Computed values

[HSE06 hybrid DFT] tetragonal Pt9AuCu2 in P4/mmm, tetragonal, neutral Pt vacancy (site 1 of 4), 48-atom host supercell: mean density of states in a window of roughly ±0.4 eV centred on E_F = 0.584 states/eV per atom